Simulation summary

compound, space group, case, method, result
C, Fd-3m, "Nb on C's site, charge -1, spin 1, about Td symmetry, nucleus: C with 4 C at 1.52 to 1.55 Å, 3.94 Å from the atom with the most spin, mean of 12 alike", DD-PBE0 on HSE06 geometries, ¹³C isotropic hyperfine parameter a_iso 1.26 MHz; dipolar ¹³C hyperfine coupling constant T (A∥ = a_iso + 2T) 0.44 MHz; atomic spin population (Voronoi partitioning) 0.005 electrons
cubic dysprosium oxide, -, F_i, HSE06, "nearest-neighbour distance dNN of F (neighbour: Dy), charge +1 2.33 angstrom"